Relaxed structures from a DFT study of interstitial H near the interface of HfO2 on GaAs(110)

They can include metastable forms and reference structures, such as a clean host or a free molecule. Learned potentials proposed many of the starting structures, and made any amorphous part.

A periodic cell (As48Ga48H5Hf39O78, charge -1), relaxed in r2SCAN:
218
Lattice="11.3358 0 0 0 12.0234 0 -0.0142 0.5917 27.5038" pbc="T T T"
Ga 8.181 2.275 0.12
As 1.281 0.107 0.288
As 6.9 4.401 0.286
Ga 8.579 10.461 0.344
Ga 2.842 2.07 0.43
As 1.324 4.061 0.421
Ga 2.675 10.148 0.584
Ga 8.518 6.181 0.652
As 1.314 8.073 0.706
As 7.35 8.33 0.65
Ga 2.649 6.029 0.791
Ga 5.854 0.209 2.173
As 9.835 2.247 2.174
Ga 0.021 0.271 2.366
As 4.282 2.127 2.423
Ga 11.293 4.134 2.446
Ga 5.658 4.174 2.418
As 4.324 10.244 2.381
As 4.328 6.208 2.509
Ga 5.713 8.242 2.505
As 9.249 11.212 2.481
As 9.965 6.145 2.579
H 10.525 9.4 2.679
Ga 0.015 8.109 2.756
Ga 8.499 2.131 4.264
As 1.43 0.169 4.407
As 6.997 0.192 4.399
Ga 2.894 2.141 4.446
As 1.459 4.145 4.403
As 7.08 4.138 4.428
Ga 2.884 10.206 4.416
Ga 2.908 6.135 4.524
Ga 8.475 6.14 4.506
As 7.102 8.174 4.506
Ga 8.454 10.219 4.504
As 1.548 8.139 4.601
As 9.92 2.161 6.32
Ga 0.015 0.168 6.43
Ga 5.631 0.211 6.401
Ga 0.022 4.154 6.389
As 4.224 2.191 6.503
Ga 5.692 4.149 6.46
As 4.308 6.159 6.526
As 9.939 6.164 6.471
Ga 0.035 8.168 6.526
Ga 5.675 8.197 6.486
As 4.253 10.203 6.454
As 9.955 10.17 6.462
Ga 8.526 2.161 8.349
As 1.434 4.189 8.398
As 7.112 12.175 8.367
Ga 2.815 2.171 8.492
As 7.105 4.158 8.462
Ga 2.866 6.176 8.511
Ga 8.512 6.175 8.463
As 1.445 8.169 8.527
As 7.104 8.195 8.48
Ga 2.828 10.2 8.451
Ga 8.555 10.179 8.48
As 1.4 12.194 8.484
As 9.977 2.191 10.341
Ga 5.684 12.181 10.345
Ga 0.051 4.196 10.381
Ga 5.636 4.164 10.445
As 4.24 2.144 10.489
As 4.268 6.197 10.536
As 9.924 6.17 10.468
Ga 0.052 8.136 10.54
Ga 5.653 8.228 10.459
As 4.203 10.21 10.473
As 9.993 10.154 10.511
Ga 0.025 12.197 10.541
As 7.277 12.178 12.222
Ga 8.499 2.268 12.257
As 1.524 4.163 12.341
As 7.033 4.183 12.447
Ga 8.382 6.209 12.371
As 7.024 8.227 12.47
Ga 8.573 10.117 12.501
Ga 2.747 10.203 12.499
Ga 2.915 2.124 12.587
As 1.461 8.108 12.579
As 1.371 12.223 12.643
Ga 2.977 6.136 12.661
Ga 5.674 12.097 13.944
As 10.02 2.325 14.212
Ga 11.327 4.485 14.159
As 9.675 6.233 14.418
Ga 11.183 8.189 14.423
As 4.156 10.224 14.423
Ga 5.699 4.155 14.531
Ga 5.651 8.243 14.523
As 4.342 2.06 14.578
Ga 11.135 12.217 14.63
As 9.798 10.185 14.687
As 4.304 6.176 14.768
H 8.968 2.375 15.301
O 1.164 5.045 15.436
O 6.499 11.683 15.6
H 6.598 8.473 15.743
O 7.033 4.125 15.958
O 0.409 8.015 16.323
O 0.089 0.718 16.519
Hf 4.374 11.933 16.623
Hf 8.336 5.618 16.74
Hf 1.568 6.254 16.831
O 8.667 7.899 17.218
O 9.077 3.825 17.31
Hf 10.247 9.071 17.334
O 6.537 6.304 17.429
Hf 7.24 11.617 17.389
O 3.088 1.194 17.478
O 5.861 1.2 17.472
O 2.74 10.755 17.484
Hf 10.398 2.334 17.648
Hf 6.931 2.872 17.622
O 3.238 7.495 17.631
O 8.535 1.318 17.691
O 2.892 4.924 17.721
O 5.097 3.786 17.844
O 5.382 10.516 17.776
O 8.989 10.667 17.819
O 0.234 5.535 18.05
Hf 4.643 5.95 18.007
Hf 1.301 12.191 18.065
O 1.086 2.472 18.205
Hf 3.217 3.026 18.388
Hf 3.714 9.299 18.481
O 8.719 5.956 18.749
O 0.081 10.421 18.676
Hf 7.424 7.577 18.933
O 10.816 0.938 19.136
O 10.632 7.943 19.058
O 5.284 7.766 19.227
O 7.253 11.801 19.495
Hf 10.551 5.938 19.648
Hf 9.327 11.702 19.612
O 7.167 3.229 19.657
O 10.424 3.468 19.679
O 2.162 9.072 19.864
O 7.702 9.286 19.877
O 1.938 0.677 19.989
O 4.355 2.147 20.036
O 4.937 5.236 19.972
O 2.262 3.752 20.057
O 4.214 10.368 20.219
Hf 0.727 2.415 20.443
Hf 0.172 9.153 20.378
Hf 6.287 10.483 20.656
O 7.257 6.832 20.832
Hf 8.785 3.401 20.938
O 8.934 1.257 20.977
Hf 5.54 3.456 20.969
O 0.679 6.399 21.036
O 10.14 10.602 21.087
Hf 3.497 0.597 21.246
O 9.417 5.292 21.236
Hf 5.265 6.789 21.271
O 3.295 7.068 21.447
Hf 2.264 5.172 21.561
O 5.429 12.105 21.619
O 10.052 8.041 21.691
Hf 3.134 9.167 21.746
O 5.301 8.825 21.875
O 0.165 1.286 22.087
O 0.882 3.707 22.11
O 7.226 4.344 22.122
O 4.117 4.296 22.233
O 1.148 8.921 22.235
O 7.542 10.856 22.343
O 2.888 1.889 22.564
Hf 8.185 6.269 22.59
O 3.056 11.064 22.564
O 5.93 2.319 22.702
Hf 9.208 9.576 22.753
Hf 9.67 0.894 22.872
O 9.33 2.994 22.857
Hf 0.209 7.254 23.081
O 5.879 6.508 23.185
O 7.751 8.271 23.347
O 1.78 5.889 23.381
Hf 6.258 12.28 23.415
O 9.999 6.055 23.626
Hf 0.939 2.427 23.751
O 10.041 11.145 23.797
Hf 5.806 8.654 23.916
O 3.542 8.826 23.937
O 7.916 1.142 24.046
Hf 4.228 3.049 23.955
Hf 7.615 3.191 24.028
O 10.273 8.603 24.191
O 5.543 10.607 24.304
O 4.574 0.958 24.469
O 7.814 5.34 24.491
O 10.713 1.451 24.618
Hf 3.406 11.378 24.562
O 1.725 12.456 24.648
O 2.428 3.217 24.829
O 4.013 5.042 24.772
O 0.184 4.225 24.894
O 5.924 3.537 25.007
Hf 5.818 5.685 25.215
O 0.901 7.28 25.171
Hf 2.042 5.253 25.298
O 0.985 9.887 25.326
Hf 9.824 5.099 25.396
Hf 11.318 11.674 25.407
O 5.684 7.629 25.563
Hf 2.571 8.532 25.684
O 8.82 3.383 25.776
Hf 10.747 8.59 26.109
O 3.442 10.311 26.311
O 3.149 6.757 26.406
O 9.749 6.8 26.574
O 10.016 10.44 26.577
H 3.897 2.681 26.789
H 6.402 8.795 26.989
As 6.87 0.798 27.364

A periodic cell (As48Ga48H5Hf39O78, charge -1), relaxed in r2SCAN:
218
Lattice="11.3358 0 0 0 12.0234 0 -0.0142 0.5917 27.5038" pbc="T T T"
As 7.058 0.108 0.009
Ga 8.188 2.284 0.139
As 6.749 4.329 0.215
As 1.273 0.088 0.296
Ga 2.874 2.02 0.422
As 1.375 4.016 0.418
Ga 8.371 6.151 0.527
Ga 8.72 10.394 0.521
As 7.324 8.363 0.625
Ga 2.653 10.127 0.589
As 1.268 8.055 0.739
Ga 2.639 6.023 0.807
Ga 5.855 0.195 2.212
As 9.864 2.112 2.186
Ga 0.035 0.21 2.395
As 4.3 2.121 2.427
Ga 0.008 4.052 2.425
Ga 5.661 4.177 2.433
As 4.322 10.254 2.378
As 9.258 5.201 2.474
As 4.334 6.225 2.512
Ga 5.716 8.257 2.505
As 10.005 10.27 2.572
Ga 0.022 8.3 2.82
H 10.482 7.052 2.977
Ga 8.52 2.195 4.272
As 1.457 0.243 4.43
As 7.098 0.193 4.364
As 1.488 4.217 4.393
Ga 2.916 2.202 4.453
As 7.021 4.14 4.489
Ga 2.891 6.245 4.51
Ga 8.447 6.165 4.501
As 7.127 8.231 4.495
Ga 2.958 10.324 4.454
Ga 8.524 10.253 4.498
As 1.6 8.318 4.622
As 9.94 2.215 6.325
Ga 0.034 0.223 6.445
Ga 5.73 0.215 6.397
Ga 0.042 4.21 6.373
As 9.97 6.228 6.43
As 4.248 2.162 6.506
Ga 5.647 4.149 6.487
As 4.304 6.205 6.513
Ga 0.064 8.236 6.525
Ga 5.7 8.229 6.481
As 9.968 10.228 6.49
As 4.318 10.254 6.48
As 7.154 0.201 8.385
Ga 8.548 2.222 8.355
As 1.467 4.213 8.379
Ga 8.542 6.214 8.433
As 1.407 0.193 8.502
Ga 2.832 2.176 8.491
As 7.11 4.207 8.46
Ga 2.879 6.218 8.506
As 1.464 8.211 8.533
As 7.123 8.227 8.478
Ga 2.854 10.239 8.459
Ga 8.567 10.215 8.5
As 9.996 2.227 10.346
Ga 5.696 12.216 10.346
Ga 0.082 4.224 10.366
Ga 5.654 4.199 10.446
As 9.944 6.193 10.449
As 4.255 2.177 10.489
As 4.279 6.226 10.534
Ga 0.067 8.162 10.541
Ga 5.668 8.252 10.456
As 4.223 10.24 10.479
As 10.005 10.177 10.524
Ga 0.029 12.222 10.552
As 7.287 12.205 12.224
Ga 8.512 2.295 12.258
As 1.539 4.189 12.335
As 7.045 4.208 12.448
Ga 8.4 6.23 12.358
As 7.036 8.245 12.466
Ga 8.577 10.139 12.505
Ga 2.755 10.224 12.498
Ga 2.925 2.148 12.585
As 1.47 8.129 12.582
As 1.381 12.246 12.646
Ga 2.989 6.161 12.662
Ga 5.677 12.12 13.942
Ga 0 4.506 14.149
As 10.033 2.345 14.211
As 9.68 6.248 14.413
Ga 11.187 8.205 14.422
As 4.165 10.241 14.419
Ga 5.704 4.172 14.525
Ga 5.663 8.261 14.521
As 4.344 2.081 14.579
Ga 11.138 12.232 14.628
As 9.803 10.201 14.688
As 4.315 6.195 14.769
H 8.983 2.402 15.302
O 1.175 5.068 15.425
O 6.497 11.696 15.599
H 6.607 8.497 15.741
O 7.031 4.134 15.955
O 0.407 8.028 16.324
O 0.081 0.724 16.518
Hf 4.369 11.941 16.623
Hf 8.333 5.625 16.734
Hf 1.557 6.263 16.835
O 8.662 7.906 17.211
O 9.071 3.832 17.309
Hf 10.242 9.078 17.334
O 6.53 6.31 17.423
Hf 7.237 11.627 17.387
O 3.077 1.198 17.475
O 5.851 1.207 17.474
O 2.73 10.76 17.479
Hf 10.387 2.339 17.648
Hf 6.922 2.878 17.617
O 3.227 7.499 17.63
O 8.524 1.326 17.68
O 2.881 4.929 17.718
O 5.086 3.792 17.839
O 5.373 10.524 17.777
O 8.983 10.673 17.817
O 0.216 5.533 18.04
Hf 4.634 5.953 17.998
Hf 1.291 12.195 18.063
O 1.077 2.472 18.207
Hf 3.205 3.031 18.386
Hf 3.701 9.304 18.478
O 8.71 5.963 18.741
O 0.07 10.423 18.679
Hf 7.418 7.584 18.923
O 10.802 0.938 19.134
O 10.625 7.943 19.054
O 5.277 7.779 19.218
O 7.247 11.804 19.492
Hf 10.54 5.935 19.643
Hf 9.32 11.697 19.617
O 7.156 3.229 19.651
O 10.415 3.466 19.678
O 2.15 9.071 19.863
O 7.7 9.291 19.873
O 1.924 0.674 19.989
O 4.339 2.146 20.032
O 4.922 5.24 19.965
O 2.246 3.754 20.055
O 4.196 10.374 20.215
Hf 0.716 2.413 20.445
Hf 0.161 9.151 20.379
Hf 6.274 10.48 20.645
O 7.247 6.834 20.819
Hf 8.772 3.395 20.935
O 8.925 1.252 20.979
Hf 5.526 3.456 20.963
O 0.664 6.397 21.033
O 10.135 10.604 21.094
Hf 3.487 0.589 21.24
O 9.398 5.288 21.225
Hf 5.254 6.802 21.254
O 3.281 7.068 21.444
Hf 2.252 5.173 21.561
O 5.418 12.098 21.609
O 10.042 8.044 21.687
Hf 3.12 9.166 21.746
O 5.286 8.832 21.871
O 0.152 1.282 22.09
O 0.874 3.701 22.113
O 7.211 4.336 22.113
O 4.098 4.283 22.226
O 1.137 8.918 22.236
O 7.534 10.855 22.333
O 2.874 1.875 22.567
Hf 8.162 6.264 22.58
O 3.048 11.061 22.567
O 5.917 2.307 22.684
Hf 9.194 9.574 22.752
Hf 9.658 0.888 22.875
O 9.318 2.99 22.857
Hf 0.191 7.251 23.08
O 5.864 6.509 23.162
O 7.737 8.267 23.34
O 1.761 5.89 23.379
Hf 6.248 12.269 23.403
O 9.979 6.05 23.608
Hf 0.924 2.423 23.754
O 10.023 11.14 23.809
Hf 4.204 3.036 23.942
Hf 5.793 8.638 23.917
O 3.523 8.815 23.94
O 7.899 1.135 24.047
Hf 7.595 3.183 24.017
O 10.256 8.6 24.191
O 5.531 10.597 24.296
O 4.574 0.95 24.472
O 7.792 5.327 24.478
O 10.7 1.445 24.623
Hf 3.401 11.375 24.564
O 1.712 12.444 24.655
O 2.413 3.207 24.835
O 3.986 5.037 24.76
O 0.169 4.222 24.892
O 5.899 3.517 24.98
Hf 5.79 5.666 25.211
O 0.877 7.271 25.176
Hf 2.025 5.249 25.298
O 0.961 9.875 25.332
Hf 9.797 5.089 25.374
Hf 11.306 11.669 25.415
O 5.683 7.611 25.56
Hf 2.548 8.535 25.683
O 8.794 3.376 25.778
Hf 10.725 8.573 26.11
O 3.428 10.303 26.314
O 3.12 6.765 26.416
O 9.713 6.79 26.534
O 10.015 10.433 26.609
H 3.92 2.563 26.775
H 6.375 9.07 26.963

A periodic cell (As48Ga48H5Hf39O78, charge -1), relaxed in r2SCAN:
218
Lattice="11.3358 0 0 0 12.0234 0 -0.0142 0.5917 27.5038" pbc="T T T"
Ga 8.175 2.281 0.103
As 6.755 4.317 0.224
As 1.24 0.102 0.299
Ga 2.842 2.035 0.439
As 1.331 4.027 0.413
Ga 8.262 6.197 0.44
As 7.185 8.4 0.503
Ga 8.662 10.37 0.485
Ga 2.641 10.144 0.583
As 1.266 8.066 0.705
Ga 2.619 6.021 0.801
H 9.171 6.281 1.676
Ga 5.849 0.198 2.194
As 9.806 2.204 2.172
Ga 0.002 0.247 2.398
As 4.3 2.114 2.43
Ga 11.332 4.085 2.449
Ga 5.627 4.191 2.415
As 4.3 10.267 2.381
As 4.304 6.231 2.512
Ga 5.69 8.267 2.475
As 9.952 10.265 2.543
Ga 11.302 8.261 2.739
As 10.594 6.123 3.454
Ga 8.52 2.188 4.294
As 1.443 0.228 4.428
As 7.096 0.188 4.351
As 1.529 4.103 4.426
As 7.084 4.182 4.403
Ga 2.968 2.147 4.495
Ga 2.835 6.198 4.505
As 7.103 8.213 4.47
Ga 8.504 10.232 4.504
Ga 2.919 10.287 4.452
Ga 8.488 6.184 4.555
As 1.545 8.288 4.587
As 9.94 2.212 6.336
Ga 0.021 0.207 6.442
Ga 5.753 0.192 6.406
Ga 0.042 4.221 6.382
Ga 5.707 4.191 6.446
As 4.332 2.164 6.515
As 4.295 6.199 6.491
Ga 0.032 8.185 6.526
Ga 5.691 8.219 6.472
As 4.307 10.249 6.465
As 9.961 10.204 6.489
As 9.909 6.198 6.583
Ga 8.54 2.212 8.359
As 1.47 4.201 8.388
As 7.165 12.201 8.396
As 1.42 0.196 8.486
Ga 2.861 2.18 8.479
As 7.102 4.199 8.471
Ga 2.884 6.203 8.504
As 1.464 8.198 8.521
As 7.103 8.218 8.491
Ga 2.852 10.229 8.453
Ga 8.568 10.191 8.506
Ga 8.523 6.206 8.56
As 9.997 2.221 10.344
Ga 5.694 12.204 10.348
Ga 0.087 4.214 10.379
Ga 5.637 4.184 10.446
As 4.25 2.161 10.499
As 4.274 6.22 10.539
As 9.953 6.184 10.531
Ga 0.078 8.152 10.544
Ga 5.654 8.253 10.463
As 4.21 10.237 10.483
As 10.017 10.166 10.521
Ga 0.036 12.22 10.538
As 7.29 12.196 12.221
Ga 8.511 2.288 12.256
As 1.54 4.179 12.348
As 7.04 4.199 12.445
Ga 8.394 6.222 12.405
As 7.034 8.241 12.47
Ga 8.582 10.131 12.499
Ga 2.749 10.223 12.501
Ga 2.919 2.136 12.592
As 1.475 8.124 12.587
As 1.372 12.24 12.646
Ga 2.989 6.152 12.668
Ga 5.68 12.113 13.939
As 10.026 2.341 14.215
Ga -0.001 4.5 14.159
As 9.684 6.243 14.445
Ga 11.189 8.203 14.424
As 4.163 10.239 14.419
Ga 5.701 4.163 14.523
Ga 5.662 8.261 14.523
As 4.346 2.07 14.579
Ga 11.131 12.227 14.626
As 9.799 10.195 14.686
As 4.321 6.19 14.771
H 8.973 2.394 15.302
O 1.182 5.065 15.427
O 6.501 11.693 15.594
H 6.601 8.5 15.748
O 7.027 4.127 15.954
O 0.408 8.029 16.325
O 0.074 0.72 16.517
Hf 4.363 11.941 16.618
Hf 8.327 5.618 16.739
Hf 1.55 6.263 16.837
O 8.654 7.909 17.214
O 9.059 3.824 17.316
Hf 10.236 9.078 17.328
O 6.524 6.309 17.422
Hf 7.228 11.618 17.385
O 3.071 1.197 17.471
O 5.846 1.2 17.47
O 2.725 10.759 17.474
Hf 10.382 2.335 17.645
Hf 6.916 2.872 17.615
O 3.221 7.498 17.626
O 8.52 1.318 17.687
O 2.874 4.929 17.722
O 5.08 3.788 17.836
O 5.368 10.519 17.771
O 8.975 10.669 17.817
O 0.205 5.527 18.036
Hf 4.628 5.952 17.992
Hf 1.287 12.193 18.059
O 1.071 2.472 18.203
Hf 3.199 3.029 18.382
Hf 3.696 9.303 18.472
O 8.703 5.964 18.743
O 0.066 10.424 18.67
Hf 7.41 7.584 18.919
O 10.628 7.942 19.047
O 10.799 0.939 19.133
O 5.268 7.776 19.216
O 7.237 11.803 19.492
O 7.148 3.227 19.648
Hf 10.534 5.937 19.64
Hf 9.31 11.703 19.609
O 10.41 3.465 19.677
O 2.145 9.071 19.856
O 7.69 9.288 19.877
O 1.918 0.672 19.985
O 4.333 2.142 20.029
O 4.914 5.237 19.963
O 2.242 3.749 20.053
O 4.19 10.374 20.21
Hf 0.71 2.411 20.441
Hf 0.155 9.156 20.37
Hf 6.266 10.481 20.644
O 7.237 6.831 20.815
Hf 8.766 3.395 20.927
O 8.916 1.254 20.974
Hf 5.519 3.456 20.958
O 0.658 6.39 21.03
O 10.125 10.607 21.085
Hf 3.48 0.588 21.236
O 9.389 5.287 21.218
Hf 5.245 6.799 21.249
O 3.273 7.066 21.44
Hf 2.247 5.168 21.557
O 5.409 12.097 21.612
O 10.034 8.042 21.672
Hf 3.112 9.165 21.739
O 5.278 8.829 21.868
O 0.144 1.281 22.086
O 0.87 3.699 22.111
O 7.202 4.334 22.105
O 4.092 4.28 22.226
O 1.129 8.917 22.226
O 7.523 10.854 22.333
O 2.868 1.872 22.566
Hf 8.155 6.263 22.572
O 3.034 11.06 22.56
O 5.911 2.306 22.684
Hf 9.184 9.572 22.737
Hf 9.649 0.889 22.869
O 9.309 2.991 22.851
Hf 0.185 7.249 23.065
O 5.856 6.503 23.159
O 7.729 8.264 23.333
O 1.758 5.89 23.375
Hf 6.239 12.266 23.405
O 9.974 6.047 23.593
Hf 0.916 2.421 23.752
O 10.011 11.139 23.799
Hf 4.196 3.034 23.941
Hf 5.784 8.637 23.913
O 3.515 8.82 23.934
O 7.891 1.134 24.042
Hf 7.579 3.18 24.001
O 10.251 8.601 24.17
O 5.522 10.594 24.297
O 4.564 0.949 24.472
O 7.785 5.321 24.466
O 10.689 1.444 24.617
Hf 3.386 11.377 24.556
O 1.699 12.445 24.658
O 2.407 3.206 24.833
O 3.98 5.036 24.761
O 0.164 4.219 24.883
O 5.891 3.514 24.983
Hf 5.786 5.666 25.199
O 0.864 7.271 25.166
Hf 2.016 5.249 25.292
O 0.947 9.877 25.316
Hf 9.789 5.086 25.357
Hf 11.287 11.663 25.408
O 5.659 7.604 25.55
Hf 2.533 8.537 25.673
O 8.783 3.373 25.77
Hf 10.704 8.563 26.09
O 3.409 10.313 26.308
O 3.101 6.766 26.411
O 9.667 6.798 26.481
O 9.993 10.423 26.596
H 3.886 2.587 26.789
H 6.166 9.32 26.946
As 7.027 0.713 27.492

A periodic cell (As48Ga48H5Hf39O78, net moment 1 μB), relaxed in r2SCAN:
218
Lattice="11.3358 0 0 0 12.0234 0 -0.0142 0.5917 27.5038" pbc="T T T"
As 7.058 0.123 0.011
Ga 8.189 2.284 0.089
As 6.721 4.284 0.221
As 1.245 0.107 0.302
Ga 8.159 6.215 0.313
Ga 2.838 2.046 0.445
As 1.327 4.039 0.438
As 7.17 8.438 0.512
Ga 8.694 10.377 0.487
Ga 2.645 10.146 0.578
As 1.267 8.069 0.718
Ga 2.625 6.03 0.798
H 9.127 6.261 1.635
Ga 5.851 0.2 2.211
As 9.812 2.206 2.195
Ga 0.013 0.244 2.401
As 4.297 2.123 2.438
Ga 5.635 4.193 2.432
As 4.301 10.263 2.384
Ga 0.046 4.044 2.501
As 4.312 6.232 2.51
Ga 5.693 8.266 2.494
As 9.965 10.254 2.561
Ga 0.02 8.278 2.768
As 10.255 6.153 2.983
Ga 8.526 2.175 4.313
As 1.435 0.229 4.436
As 7.094 0.183 4.362
As 7.093 4.17 4.42
Ga 2.912 10.287 4.445
Ga 2.953 2.151 4.489
As 1.518 4.141 4.455
Ga 2.875 6.203 4.512
As 7.12 8.208 4.482
Ga 8.511 10.234 4.517
Ga 8.486 6.171 4.619
As 1.543 8.261 4.621
Ga 5.736 0.189 6.406
As 9.939 2.198 6.35
Ga 0.045 4.188 6.421
Ga 0.03 0.204 6.463
As 4.313 2.17 6.508
Ga 5.706 4.183 6.457
As 4.304 6.196 6.504
Ga 5.696 8.219 6.479
As 4.297 10.238 6.46
As 9.959 10.211 6.501
As 9.954 6.193 6.56
Ga 0.036 8.209 6.559
Ga 8.537 2.201 8.374
As 1.479 4.198 8.403
As 7.151 12.198 8.395
As 1.424 0.192 8.497
Ga 2.864 2.174 8.49
As 7.107 4.192 8.469
Ga 2.886 6.203 8.515
Ga 8.524 6.2 8.533
As 1.469 8.198 8.537
As 7.111 8.215 8.487
Ga 2.857 10.228 8.463
Ga 8.565 10.195 8.519
As 9.996 2.215 10.35
Ga 0.083 4.209 10.387
Ga 5.694 12.202 10.358
As 4.254 2.162 10.502
Ga 5.641 4.185 10.453
As 4.277 6.218 10.542
As 9.952 6.182 10.506
Ga 5.66 8.247 10.467
As 4.217 10.231 10.485
As 10.015 10.168 10.525
Ga 0.073 8.153 10.555
Ga 0.037 12.217 10.551
As 7.29 12.195 12.224
Ga 8.51 2.287 12.263
As 1.539 4.178 12.348
As 7.042 4.199 12.447
Ga 8.393 6.222 12.392
As 7.036 8.24 12.47
Ga 8.58 10.132 12.506
Ga 2.75 10.219 12.505
Ga 2.919 2.137 12.596
As 1.473 8.122 12.589
As 1.376 12.238 12.648
Ga 2.985 6.151 12.673
Ga 5.676 12.113 13.94
As 10.027 2.341 14.214
Ga -0.003 4.5 14.159
As 9.682 6.244 14.432
Ga 11.186 8.202 14.424
As 4.164 10.236 14.42
Ga 5.699 4.165 14.525
Ga 5.662 8.259 14.523
As 4.346 2.072 14.579
Ga 11.13 12.228 14.629
As 9.798 10.196 14.685
As 4.319 6.191 14.769
H 8.975 2.396 15.302
O 1.18 5.067 15.423
O 6.496 11.69 15.595
H 6.607 8.496 15.743
O 7.026 4.13 15.952
O 0.407 8.029 16.321
O 0.076 0.723 16.515
Hf 4.365 11.94 16.62
Hf 8.327 5.621 16.736
Hf 1.552 6.264 16.834
O 8.658 7.907 17.211
O 9.06 3.827 17.313
Hf 10.238 9.076 17.328
O 6.525 6.31 17.424
Hf 7.231 11.621 17.383
O 3.074 1.198 17.471
O 5.848 1.202 17.469
O 2.726 10.76 17.474
Hf 10.384 2.338 17.642
Hf 6.919 2.874 17.613
O 3.225 7.499 17.626
O 8.524 1.319 17.685
O 2.877 4.928 17.716
O 5.084 3.79 17.841
O 5.37 10.52 17.777
O 8.976 10.667 17.815
O 0.21 5.529 18.035
Hf 4.629 5.952 17.994
Hf 1.289 12.196 18.058
O 1.074 2.472 18.202
Hf 3.2 3.031 18.38
Hf 3.696 9.304 18.471
O 8.707 5.965 18.741
O 0.065 10.427 18.673
Hf 7.415 7.586 18.918
O 10.631 7.943 19.046
O 10.802 0.942 19.132
O 5.27 7.778 19.221
O 7.242 11.804 19.49
O 7.15 3.227 19.647
Hf 10.537 5.937 19.637
Hf 9.316 11.703 19.604
O 10.413 3.467 19.675
O 2.146 9.07 19.858
O 7.693 9.287 19.882
O 1.918 0.672 19.986
O 4.332 2.141 20.033
O 4.907 5.238 19.968
O 2.243 3.752 20.052
O 4.187 10.379 20.212
Hf 0.712 2.412 20.438
Hf 0.157 9.159 20.368
Hf 6.266 10.484 20.637
O 7.239 6.829 20.814
Hf 8.769 3.393 20.922
O 8.92 1.255 20.974
Hf 5.519 3.457 20.953
O 0.659 6.388 21.036
O 10.127 10.609 21.085
Hf 3.482 0.584 21.234
O 9.392 5.286 21.218
Hf 5.247 6.808 21.242
O 3.275 7.067 21.446
Hf 2.253 5.167 21.556
O 5.413 12.099 21.611
O 10.036 8.042 21.671
Hf 3.113 9.165 21.737
O 5.278 8.834 21.871
O 0.148 1.28 22.087
O 0.878 3.697 22.115
O 7.203 4.333 22.104
O 4.091 4.271 22.228
O 1.13 8.92 22.23
O 7.524 10.854 22.334
O 2.872 1.862 22.575
Hf 8.16 6.261 22.565
O 3.043 11.058 22.568
O 5.919 2.306 22.688
Hf 9.184 9.575 22.73
Hf 9.652 0.891 22.865
O 9.311 2.992 22.852
Hf 0.187 7.249 23.057
O 5.853 6.504 23.159
O 7.732 8.263 23.329
O 1.761 5.893 23.379
Hf 6.246 12.263 23.402
O 9.978 6.046 23.592
Hf 0.926 2.414 23.747
O 10.017 11.139 23.8
Hf 4.197 3.03 23.94
Hf 5.794 8.639 23.911
O 3.519 8.814 23.94
O 7.895 1.135 24.045
Hf 7.572 3.178 23.986
O 10.247 8.601 24.168
O 5.527 10.594 24.303
O 4.574 0.949 24.48
O 7.788 5.317 24.461
O 10.695 1.445 24.618
Hf 3.399 11.378 24.557
O 1.704 12.436 24.665
O 2.409 3.202 24.842
O 3.974 5.039 24.755
O 0.168 4.218 24.891
O 5.891 3.519 24.982
Hf 5.782 5.669 25.174
O 0.858 7.265 25.176
Hf 9.792 5.084 25.348
Hf 2.013 5.246 25.285
O 0.945 9.868 25.327
Hf 11.289 11.666 25.399
O 5.685 7.604 25.555
Hf 2.535 8.535 25.663
O 8.787 3.375 25.776
Hf 10.706 8.566 26.077
O 3.406 10.306 26.314
O 3.1 6.766 26.416
O 9.641 6.804 26.481
O 9.995 10.424 26.601
H 3.885 2.613 26.802
H 6.149 9.37 26.957
